Calculated properties

compound; system; method; remark; relative energy of the initial state (zero: separated neutral site and HCl gas molecule) [eV]; energy of the final state with respect to the neutral site plus free HCl [eV]
a regular Al-O bond near the interface of Al2O3 on cation-terminated In0.5Ga0.5As(001); 1.3 Å into the amorphous Al2O3 from interface 1, the upper cation-terminated (001) face of In0.5Ga0.5As against Al2O3, total charge 0, reaction: among the atoms of Al-O + HCl, a step that breaks In-Cl, O-Al, Al-O and O-H and forms As-In, O-H, Al-O and Al-Cl; HSE06 hybrid DFT; "one path at one site in one model; an end point may not be fully relaxed; not checked against measurements"; -0.41; 1.13
near-interface O vacancy in SiO2/Si(001); 0.0 Å into the Si from interface 1, total charge 0, reaction: among the atoms of Si-Si + HCl, a step that breaks Si-Si and Cl-H and forms Si-H, Si-H and Si-Cl; RPBE; "one path at one site in one model; not checked against measurements"; 1.53; 2.09